Computed values

gas-phase dissociation Zn(SMe)2⁺ → Zn(SMe) + SMe⁺
functional: ωB97M-V//ωB97X-D3(BJ)
remark: not checked against measurements
energy change on dissociation at 0 K: 3.77 eV

pyridine adsorbed on a free monolayer of MoS2, with one top S in 16 missing, coverage 0.72 per nm², intact
functional: HSE06-D3//r2SCAN+rVV10
remark: not checked against measurements
ΔE_ads (negative means binding): -0.64 eV

gas-phase ion-pair formation e⁻ + HtBu-amd → CH3C(NH)NC(CH3)3⁻ + tBu⁺ + e⁻, parent molecule: N,N'-di-tert-butylacetamidine
functional: r2SCAN-D4//ωB97X-D3(BJ)
remark: not checked against measurements
0 K thermochemical threshold energy: 7.68 eV

amorphous indium-zinc oxide (1:3 In:Zn), In atom (bonded to 5 O; 3.14 Å from the defect) at an O vacancy holding one H (charge +1; as H on metal; the missing O was bonded to 1 In and 3 Zn; nearest metals In at 1.9 Å, Zn at 2.0 Å, Zn at 2.0 Å, Zn at 2.3 Å and Zn at 3.4 Å)
functional: LAK on r2SCAN geometries
remark: such values missed their lab check, which had only other elements; a learned potential made the glass; includes a lasting rearrangement of the glass
¹¹⁵In NQCC (C_Q): 293 MHz

peroxide-type STH defect (q = +2) in a-InGaZnO (In/Ga/Zn = 3/1/1), in the few-Å vicinity of a VBM O atom, initially threefold coordinated (Zn 1.96 Å, In 1.99 Å, In 2.23 Å), electron chemical potential at the CBM, w.r.t. the pristine film
functional: DFT (r2SCAN)
remark: a learned potential made the glass; not checked against measurements, and a related check on crystals missed; one site in one model; the holes would rather be in the valence band
E_f (q = +2): 2.33 eV

the Si vacancy on Si-terminated FeB-type HfSi(100), ideal cut, lowest-energy termination
functional: RPBE
remark: the same calculation in r2SCAN missed its lab check on pure metals' adatoms; its lowest form is 2 × Si vacancy plus Si adatom; this ideal face wouldn't be stable in equilibrium
activation energy for migration along [010]: 1.57 eV
migration barrier along [010] relative to the lowest metastable state on the path: 1.49 eV
Em (⊥ [010]): 1.18 eV
energy difference ΔE (saddle point minus unreconstructed defect) for the path across [010]: 1.10 eV

trisilylamine adsorbed on W(110), with half a layer of O in threefold hollows (2×1), coverage 0.88 per nm², reacted: split into Si3NH7 (on O and W) and 2 × H (on W), 2 Si-H bonds opened
functional: rev-vdW-DF2
remark: not checked against measurements; other products may be lower
reactive chemisorption energy, gas-phase reference (negative = exothermic): -2.52 eV

GaP (gallium phosphide) [F-43m, cubic], intrinsic stacking fault (ISF) on (111), 10×10²⁰ h⁺/cm³ in the valence band
functional: HSE06 on r2SCAN geometries
remark: not checked against measurements
fault energy per unit area: 34.5 mJ/m²

gaseous PdH2, name: palladium dihydride
functional: ωB97M-V//ωB97X-D3(BJ)
remark: a species has a lower, rearranged form
spin multiplicity of the lowest electronic state: 3

Si–Si bond cleavage in Si(GeH3)2(OH)-SiH3 (SiGe cluster model) by H2O in aqueous solution, 3 additional explicit water molecules, pure water, direct pathway without an adduct
functional: ωB97M-V/C-PCM//B3LYP-D4
remark: this method missed its lab check
activation free energy at 25 °C (largest rise from the reactants or any earlier minimum): 116.2 kJ/mol
decadic logarithm of the Eyring–Polanyi rate per bond in s⁻¹ at 25 °C in neat water: -7.6

perovskite modification of SrTiO3, (001) film at +1% biaxial strain, space group Ima2, pseudocubic axes a ≤ b
functional: DFT (LDA)
remark: the same calculation in PBEsol on the r2SCAN+rVV10 structure missed its lab check; its symmetry isn't settled
electronic contribution to the permittivity along a: 6.11
ε∞ along b: 6.11
high-frequency dielectric constant along c: 6.29

reaction BN(C(CH3)(NCH(CH3)2))(CH(CH3)2)* → iPr-amd* + B* on Cu(111), iPr-amd: N,N'-diisopropylacetamidinate
functional: RPBE//rev-vdW-DF2
activation energy (Ea) relative to the adsorbed reactant state: 2.48 eV